First-principles data

crystal; space group; functional; result
Tl2GeS3; P-1, No. 2; r2SCAN+rVV10; "C11 45.2 GPa; C12 9.3 GPa; C13 12.1 GPa; C22 38.5 GPa; C23 16.6 GPa; C33 50.2 GPa"
La2Ag7Al3; P2/m, No. 10; r2SCAN meta-GGA; "C44 35.6 GPa; C55 35.5 GPa; C66 40.2 GPa; C15 1.8 GPa; C25 -3.3 GPa; C35 2.6 GPa"
LiTl2PaS4; P2/m, No. 10; r2SCAN+rVV10; "C11 60.1 GPa; C12 22.5 GPa; C13 28.9 GPa; C22 82.9 GPa; C23 33.2 GPa; C33 89.1 GPa"
Ti5VC6; C2/m, No. 12; r2SCAN meta-GGA; "C44 206 GPa; C55 205 GPa; C66 202 GPa; C15 -4.9 GPa; C25 5.8 GPa; C35 -0.5 GPa"
Sr3FeSbO7; I4mm, No. 107; r2SCAN+U; "C11 259 GPa; C12 70.2 GPa; C13 74.9 GPa; C33 151 GPa; C44 62.1 GPa; C66 83.3 GPa"
MnVF4; P21/c; r2SCAN+U; C46 -24.6 GPa
CsBiSiS4; P21/c, No. 14; r2SCAN+rVV10; "C11 42.6 GPa; C12 7.5 GPa; C13 22.8 GPa; C22 35.8 GPa; C23 10.6 GPa; C33 39.5 GPa"
Mn2CoInN; P4/mmm, No. 123; r2SCAN meta-GGA; "C11 217 GPa; C12 80.3 GPa; C13 83.1 GPa; C33 201 GPa; C44 71.7 GPa; C66 74.9 GPa"
BiInMoO6; P-31c, No. 163; r2SCAN meta-GGA; "C11 254 GPa; C12 133 GPa; C13 94.3 GPa; C33 136 GPa; C44 64.1 GPa; C15 16.6 GPa"
Mg2SeBr2; R-3m, No. 166; r2SCAN+rVV10; "C11 85.4 GPa; C12 22.3 GPa; C13 9.9 GPa; C33 34.1 GPa; C44 8.5 GPa; C14 -1.5 GPa"
Rh4IrZn; Pmmm, No. 47; r2SCAN meta-GGA; "C11 474 GPa; C12 190 GPa; C13 135 GPa; C22 394 GPa; C23 207 GPa; C33 434 GPa"
Ti3AlO; Cmcm; r2SCAN meta-GGA; "C44 61.8 GPa; C55 106 GPa; C66 138 GPa"
InCrF3; C2/m, No. 12; r2SCAN+U+rVV10; C46 7.7 GPa
MnTi3S6; R-3, No. 148; r2SCAN meta-GGA; "C11 141 GPa; C12 26.4 GPa; C13 24.4 GPa; C33 88.4 GPa; C44 36.0 GPa; C14 -0.8 GPa"
barium nickel pyrophosphate (BaNiP2O7); P-1, No. 2; r2SCAN+U; "C11 198 GPa; C12 36.0 GPa; C13 49.2 GPa; C22 70.3 GPa; C23 26.3 GPa; C33 140 GPa"
Sr2Au2Bi; Cmmm, No. 65; r2SCAN+rVV10; "C11 97.4 GPa; C12 38.9 GPa; C13 31.7 GPa; C22 99.0 GPa; C23 30.2 GPa; C33 63.3 GPa"